Simulation summary

We ran ωB97M-V//ωB97X-D3(BJ) on gaseous ZrCl3(StBu) (name: (tert-butanethiolato)trichlorozirconium) (remark: not checked against measurements) and found that its vertical ionization energy is 9.36 eV, its adiabatic ionization potential is 8.90 eV, its EA_vert is 1.25 eV, its EA_ad is 1.66 eV and its anion vertical electron detachment energy (VEDE) is 1.94 eV.

When gaseous (CF3)2C=CH2 (name: hexafluoroisobutene) is calculated with PBE0-D3(BJ)//ωB97X-D3(BJ), the vertical ionization energy is 11.75 eV and the adiabatic ionization potential is 11.21 eV.

When gaseous BH2(iPr) (name: isopropylborane) is calculated with ωB97M-V//ωB97X-D3(BJ), the vertical ionization energy is 10.72 eV and the adiabatic ionization potential is 9.51 eV.

We ran CCSD(T)//ωB97X-D3(BJ) on gaseous YCl3(OH2) (name: aquatrichloroyttrium) (remark: not checked against measurements) and found that its vertical ionization energy is 11.20 eV, its adiabatic ionization potential is 10.14 eV, its EA_vert is 0.53 eV, its EA_ad is 0.81 eV and its anion vertical electron detachment energy (VEDE) is 1.46 eV.

When gaseous LaCp (name: (cyclopentadienyl)lanthanum) is calculated with r2SCAN-D4//ωB97X-D3(BJ) (remark: not checked against measurements; a ground state's spin is unsure; not a one-electron transition, so may not be a spectrum's first strong band), the vertical ionization energy is 4.96 eV.

When gaseous W(CO)3 (name: tricarbonyltungsten) is calculated with r2SCAN-D4//ωB97X-D3(BJ) (remark: not checked against measurements), the vertical ionization energy is 8.20 eV, the adiabatic ionization potential is 8.20 eV, the EA_vert is 1.83 eV, the EA_ad is 1.90 eV and the anion vertical electron detachment energy (VEDE) is 1.94 eV.

We ran PBE0-D3(BJ)//ωB97X-D3(BJ) on gaseous CdH2 (name: cadmium dihydride) (remark: not checked against measurements) and found that its vertical ionization energy is 10.27 eV and its adiabatic ionization potential is 10.00 eV.

We ran CCSD(T)//ωB97X-D3(BJ) on gaseous CrO2(OH)2 (name: dihydroxodioxochromium) (remark: not checked against measurements; spin-contaminated) and found that its vertical ionization energy is 12.07 eV and its adiabatic ionization potential is 11.44 eV.

When gaseous EtOH (name: ethanol) is calculated with CCSD(T)//ωB97X-D3(BJ), the vertical ionization energy is 10.83 eV and the adiabatic ionization potential is 10.35 eV.

When gaseous InCl2(NC4H8) (name: dichloro(pyrrolidino)indium) is calculated with ωB97M-V//ωB97X-D3(BJ) (remark: not checked against measurements), the vertical ionization energy is 8.48 eV, the EA_vert is 0.40 eV, the EA_ad is 1.83 eV and the anion vertical electron detachment energy (VEDE) is 2.73 eV.

We ran B2GP-PLYP-D3(BJ)//ωB97X-D3(BJ) on gaseous GaMeI (name: iodo(methyl)gallium) (remark: not checked against measurements) and found that its vertical ionization energy is 7.62 eV, its adiabatic ionization potential is 6.64 eV and its EA_ad is 2.03 eV.

We ran r2SCAN-D4//ωB97X-D3(BJ) on gaseous TaCl2(OMe) (name: dichloro(methoxo)tantalum) (remark: not checked against measurements) and found that its vertical ionization energy is 6.87 eV, its adiabatic ionization potential is 6.76 eV, its EA_vert is 0.45 eV, its EA_ad is 0.71 eV and its anion vertical electron detachment energy (VEDE) is 1.00 eV.

We ran PBE0-D3(BJ)//ωB97X-D3(BJ) on gaseous GeH2Et2 (name: diethylgermane) (remark: not checked against measurements) and found that its vertical ionization energy is 9.66 eV and its adiabatic ionization potential is 8.82 eV.

We ran r2SCAN-D4//ωB97X-D3(BJ) on gaseous ZrCpH2 (name: (cyclopentadienyl)dihydridozirconium) (remark: not checked against measurements) and found that its vertical ionization energy is 6.64 eV, its adiabatic ionization potential is 6.28 eV, its EA_vert is 0.53 eV, its EA_ad is 0.77 eV and its anion vertical electron detachment energy (VEDE) is 0.91 eV.

We ran PBE0-D3(BJ)//ωB97X-D3(BJ) on gaseous ZnEt(nBu) (name: butyl(ethyl)zinc) and found that its vertical ionization energy is 8.31 eV.

We ran r2SCAN-D4//ωB97X-D3(BJ) on gaseous BaF2 (name: barium difluoride) (remark: not checked against measurements) and found that its vertical ionization energy is 10.24 eV, its adiabatic ionization potential is 9.77 eV, its EA_vert is 0.48 eV, its EA_ad is 0.53 eV and its anion vertical electron detachment energy (VEDE) is 0.59 eV.

We ran r2SCAN-D4//ωB97X-D3(BJ) on gaseous IrH(CO)4 (name: tetracarbonylhydridoiridium) (remark: not checked against measurements) and found that its vertical ionization energy is 9.15 eV, its adiabatic ionization potential is 8.38 eV, its EA_ad is 0.87 eV and its anion vertical electron detachment energy (VEDE) is 1.98 eV.

We ran B2GP-PLYP-D3(BJ)//ωB97X-D3(BJ) on gaseous SiH(OSiH3) (name: hydrido(siloxo)silicon) (remark: not checked against measurements) and found that its vertical ionization energy is 8.88 eV, its adiabatic ionization potential is 8.24 eV, its EA_vert is 0.37 eV, its EA_ad is 0.63 eV and its anion vertical electron detachment energy (VEDE) is 0.86 eV.

We ran r2SCAN-D4//ωB97X-D3(BJ) on gaseous Al(O)Me (name: methyloxoaluminium) (remark: not checked against measurements) and found that its vertical ionization energy is 9.51 eV, its adiabatic ionization potential is 9.22 eV, its EA_vert is 0.39 eV, its EA_ad is 0.97 eV and its anion vertical electron detachment energy (VEDE) is 1.55 eV.

We ran B2GP-PLYP-D3(BJ)//ωB97X-D3(BJ) on gaseous HfCl4(thf) (name: tetrachloro(tetrahydrofuran)hafnium) (remark: not checked against measurements) and found that its vertical ionization energy is 10.78 eV, its adiabatic ionization potential is 9.61 eV, its EA_vert is 0.02 eV, its EA_ad is 0.49 eV and its anion vertical electron detachment energy (VEDE) is 1.30 eV.

When gaseous Mo(CO) (name: carbonylmolybdenum) is calculated with ωB97M-V//ωB97X-D3(BJ), the vertical ionization energy is 6.59 eV and the adiabatic ionization potential is 6.13 eV.

We ran r2SCAN-D4//ωB97X-D3(BJ) on gaseous Sc(SH)3 (name: tris(sulfanyl)scandium) (remark: not checked against measurements) and found that its vertical ionization energy is 9.28 eV, its adiabatic ionization potential is 8.78 eV, its EA_vert is 1.19 eV, its EA_ad is 1.50 eV and its anion vertical electron detachment energy (VEDE) is 1.74 eV.

We ran B2GP-PLYP-D3(BJ)//ωB97X-D3(BJ) on gaseous GeMe2(NH2)2 (name: diaminodimethylgermane) (remark: not checked against measurements) and found that its vertical ionization energy is 8.81 eV and its adiabatic ionization potential is 8.18 eV.

When gaseous AlCl2(AsH3) (name: (arsine)dichloroaluminium) is calculated with CCSD(T)//ωB97X-D3(BJ) (remark: not checked against measurements), the vertical ionization energy is 7.43 eV, the adiabatic ionization potential is 6.28 eV, the EA_vert is 1.17 eV, the AEA (anion consists of loosely bound fragments) is 2.06 eV and the VDE (fragmented anion, loosely held together) is 2.92 eV.

We ran PBE0-D3(BJ)//ωB97X-D3(BJ) on gaseous W(CO)4(PH3) (name: tetracarbonyl(phosphine)tungsten) (remark: not checked against measurements) and found that its vertical ionization energy is 7.85 eV, its adiabatic ionization potential is 7.72 eV, its EA_vert is 1.60 eV, its EA_ad is 1.83 eV and its anion vertical electron detachment energy (VEDE) is 2.12 eV.

We ran CCSD(T)//ωB97X-D3(BJ) on gaseous NiF2 (name: nickel difluoride) (remark: not checked against measurements) and found that its vertical ionization energy is 12.51 eV, its adiabatic ionization potential is 12.28 eV, its EA_vert is 2.17 eV, its EA_ad is 2.22 eV and its anion vertical electron detachment energy (VEDE) is 2.57 eV.

We ran ωB97M-V//ωB97X-D3(BJ) on gaseous 2-C4F6 (name: hexafluoro-2-butyne) and found that its vertical ionization energy is 12.49 eV, its adiabatic ionization potential is 12.03 eV and its EA_ad is 0.91 eV.

When gaseous PH(tBu) (name: (tert-butyl)hydridophosphorus) is calculated with r2SCAN-D4//ωB97X-D3(BJ) (remark: not checked against measurements), the vertical ionization energy is 8.70 eV, the adiabatic IP (cation undergoes rearrangement) is 6.61 eV, the EA_vert is 0.88 eV, the EA_ad is 0.98 eV and the anion vertical electron detachment energy (VEDE) is 0.99 eV.

When gaseous SiH2(OMe2) (name: (dimethyl ether)dihydridosilicon) is calculated with B2GP-PLYP-D3(BJ)//ωB97X-D3(BJ) (remark: not checked against measurements), the vertical ionization energy is 7.52 eV, the adiabatic ionization potential is 6.71 eV, the AEA (anion consists of loosely bound fragments) is 0.39 eV and the VDE (fragmented anion, loosely held together) is 1.24 eV.

When gaseous Mg(OH)(OEt) (name: ethoxo(hydroxo)magnesium) is calculated with CCSD(T)//ωB97X-D3(BJ) (remark: not checked against measurements), the vertical ionization energy is 9.69 eV, the adiabatic ionization potential is 9.21 eV, the EA_ad is 0.32 eV and the anion vertical electron detachment energy (VEDE) is 1.10 eV.

When gaseous MgMe (name: methylmagnesium) is calculated with B2GP-PLYP-D3(BJ)//ωB97X-D3(BJ) (remark: not checked against measurements), the vertical ionization energy is 6.61 eV, the adiabatic ionization potential is 6.59 eV, the EA_vert is 0.72 eV, the EA_ad is 0.78 eV and the anion vertical electron detachment energy (VEDE) is 0.77 eV.

We ran PBE0-D3(BJ)//ωB97X-D3(BJ) on gaseous AlH(OtBu) (name: (tert-butoxo)hydridoaluminium) (remark: not checked against measurements) and found that its vertical ionization energy is 7.49 eV, its adiabatic IP (cation undergoes rearrangement) is 6.63 eV, its EA_vert is 0.65 eV, its EA_ad is 1.05 eV and its anion vertical electron detachment energy (VEDE) is 1.40 eV.